Computed values

Q: What does r2SCAN+U+rVV10 shifted to the HSE06 gap give for Rb2LiTiBr6 in C2/m, #12?
A: The theoretical absorption onset energy minus bandgap is 0.27 eV, the direct absorption onset at α = 10 μm⁻¹ is 3.89 eV, the 589 nm absorption coefficient due to k-conserving transitions is 0.00 per μm and the limiting efficiency of a 0.5-micrometre-thick solar cell based on the direct absorption spectrum is 4.5 %.

Q: What does r2SCAN+U give for Rb2GaNpBr6 in P21/c, #14?
A: The ΔE_hull is 64 meV per atom and the density is 4.21 g/cm³.

Task: estimate the r²SCAN result for GdRuSi in P4/nmm, #129.
Answer: Gd 5d PDOS at E_F (states/eV/Gd atom) 0.66, Gd 4f PDOS at E_F (states/eV/Gd atom) 0.022, Ru 4d PDOS at E_F (states/eV/Ru atom) 0.38 and Si 3p PDOS at E_F (states/eV/Si atom) 0.23

Task: estimate the r2SCAN+U result for HfVF6 in C2/m, #12.
Answer: formation energy per atom -3.68 eV per atom

Q: What does r²SCAN give for Mg6Ga5Bi in Cmmm, #65?
A: The interband contribution to ε_2 at 0.5 eV is 80, the interband contribution to ε_2 at 0.75 eV is 61, the interband contribution to ε_2 at 1 eV is 36, the interband contribution to ε_2 at 1.25 eV is 18, the interband contribution to ε_2 at 1.5 eV is 12 and the interband contribution to ε_2 at 2 eV is 18.

Q: What does r²SCAN give for Pd2PtGa in P4/mbm, #127?
A: The magnitude of the Ga quadrupole coupling constant is 24.7 MHz and the position of the highest-frequency peak in the gallium NQR spectrum is 12.4 MHz.

Q: What does r²SCAN give for Ti4SiC2S in P-6m2?
A: The mean atomic volume is 12.7 Å^3/atom.

Q: What does r2SCAN+SOC give for CsNaPo in P4/nmm, #129?
A: The magnitude of the valence-band spin splitting is 0.00 meV, the linear-in-k valence-band spin-splitting parameter is 0.00 eV Å, the spin splitting of the conduction band is 0.00 meV and the spin-splitting coefficient α for conduction electrons is 0.00 eV Å.

Q: What does r²SCAN give for VWMo in I4mm?
A: The bare conduction-electron plasma energy E_p is 6.90 eV, the minimum principal-axis bare plasma energy ħω_p,min is 6.64 eV, the lowest plasmon excitation energy is 10.82 eV, the −Re(ε)/Im(ε) at a wavelength of 633 nm is 0.02, the solar absorptance of an opaque sample is 35 % and the luminous transmittance of a 10 nm thick film is 17 %.

Q: What does r2SCAN shifted to the HSE06 gap give for Dy2O2(SO4) in C2/c?
A: The long-wavelength index of refraction is 1.85, the electronic part of the relative permittivity (ε_el) is 3.43, the n(589 nm) is 1.87, the double refraction at long wavelengths is 0.052, the birefringence at 589 nm is 0.056 and the Abbe number (ν_d) is 62.

Q: What does r²SCAN give for La2Ru3Ga9 in Cmcm, #63?
A: The ρ × λ (worst axis) is 39.0 ×10⁻¹⁶ Ω m².

Q: What does r²SCAN give for Ba7Ag4Au in Cm, #8?
A: The DOS at the Fermi level is 0.71 per eV per atom.

Task: estimate the r2SCAN shifted to the HSE06 gap result for Ca2SnO4 in Imma.
Answer: direct absorption onset at α = 1 μm⁻¹ 4.24 eV, theoretical absorption onset energy minus bandgap 0.50 eV, direct absorption onset at α = 10 μm⁻¹ 5.45 eV, 589 nm absorption coefficient due to k-conserving transitions 0.00 per μm and limiting efficiency of a 0.5-micrometre-thick solar cell based on the direct absorption spectrum 0.0 %

Q: What does r²SCAN give for PbPtTeO6 in P-31c, #163?
A: The incompressibility K is 100 GPa.

Task: estimate the r2SCAN+U shifted to the HSE06 gap result for Co2FeV3(PO4)6 in P1, #1.
Answer: refractive index n for 589 nm light polarised at 20° to the c axis 1.50, n(589 nm, E nearly ⊥ ac) 1.71 and refractive index n at 49° from [100] (λ = 589 nm) 1.80

Q: What does r2SCAN shifted to the HSE06 gap give for Li6NpO6 in R-3m, #166?
A: The long-wavelength index of refraction is 1.78, the electronic part of the relative permittivity (ε_el) is 3.16, the n(589 nm) is 1.81, the double refraction at long wavelengths is 0.071, the birefringence at 589 nm is 0.076 and the Abbe number (ν_d) is 33.